- Ag6As12GaGe9 in I-4: r2SCAN average volume per atom 22.0 A^3/atom
- CuS4ScZn2 in I-42m: HSE06 average volume per atom 20.6 A^3/atom
- KTl3V2O7 in P3: r2SCAN average volume per atom 18.0 A^3/atom
- Ca7Sb16SiZn16 in C2/m: HSEsol average volume per atom 24.4 A^3/atom
- Mo6Ni16As7 in Fm-3m: r2SCAN average volume per atom 12.4 A^3/atom
- CuMg2AlTe4 in I-4: HSEsol average volume per atom 29.8 A^3/atom
- CaNi4Yb in F-43m: r2SCAN average volume per atom 14.8 A^3/atom
- NbMo5Si2 in P-4m2: r2SCAN average volume per atom 14.9 A^3/atom